crystal & system & theory & remark & O 1s core-electron binding energy (CEBE) from the adsorbate-free substrate's vacuum level on a scale anchored to one measured line [eV] & binding energy offset of the oxygen 1s photoemission peak from the substrate's own peak [eV] \\
\hline
amorphous SiO$_2$ after drying, with 1.4 free OH/nm² and exposed, strained Si centers & O atom (bonded to C, and to Si of the surface) of intact adsorbed butanal, 0.69 nm⁻² coverage & PBEsol ΔSCF on r²SCAN+rVV10 geometries & its lab check passed, but had no case like this; one small patch, and a learned potential made the glass; the surface is metastable, as it has a lower form; at best metastable, as a reacted form is lower; less sure, as electrons probably drifted into a level that the hole pulls down & 540.55 & 2.37 \\